Calculated properties

PBE predicts that Y4Co2NiAl16 (P4/mmm) has a lattice parameter a of 6.026 Å and a c-axis length of 11.18 Å.